[PBEsol] TaNb3Ga4 (Cm): bulk modulus = 174 GPa
[HSE06+D3(BJ)] I8Br3Cl (P1): bulk modulus = 10 GPa
[PBEsol] SnBaTe (P-6m2): bulk modulus = 35 GPa
[PBEsol] ZrMg3 (P4/mmm): bulk modulus = 53 GPa
[PBEsol] AgLiGeO3 (P212121): bulk modulus = 74 GPa
[PET-OMat-S (machine-learned potential)] RhCo3 (Pm-3m): bulk modulus = 119 GPa
[PET-OMat-S (machine-learned potential)] AlZnAgTi (Pmmm): bulk modulus = 100 GPa
[PBEsol] Sn4NiCo (P4/mmm): bulk modulus = 102 GPa
[PBEsol] InPt2Sc3 (P4/mmm): bulk modulus = 90 GPa
[MACE-MPA-0 (machine-learned potential)] SrZnO2 (P3121): bulk modulus = 88 GPa
[PBEsol] NaBiSSe (R3m): bulk modulus = 41 GPa
[PBEsol] ordered NaAl0.5In0.5H4 (Amm2): bulk modulus = 14 GPa
[HSE06] V3Ta4 (P6/mmm): bulk modulus = 213 GPa
[PBEsol] Ba3SrAsBiO (Imm2): bulk modulus = 38 GPa
[PBEsol] AgPtCd2 (Pmmm): bulk modulus = 127 GPa
[PBEsol] TiNbGeSi3 (C2): bulk modulus = 163 GPa
[PET-MAD-S 1.6 (machine-learned potential)] Rb2Cd2F4BrCl (I4mm): bulk modulus = 27 GPa
[MACE-MPA-0 (machine-learned potential)] Co3HfB (Pm-3m): bulk modulus = 210 GPa
[SevenNet-l3i5 (machine-learned potential)] CdPbSrO2Br2 (Cm): bulk modulus = 33 GPa
[EAM (force field)] Pd2AuMg (P4/mmm): bulk modulus = 136 GPa
[PBEsol] GaAg2Ca3 (P4/mmm): bulk modulus = 42 GPa
[MACE-MPA-0 (machine-learned potential)] TlMgO6I (P312): bulk modulus = 106 GPa
[PBEsol] Ir4P4TeSe3 (R3): bulk modulus = 188 GPa
[PET-OMat-S (machine-learned potential)] GaNiAu2 (P4/mmm): bulk modulus = 137 GPa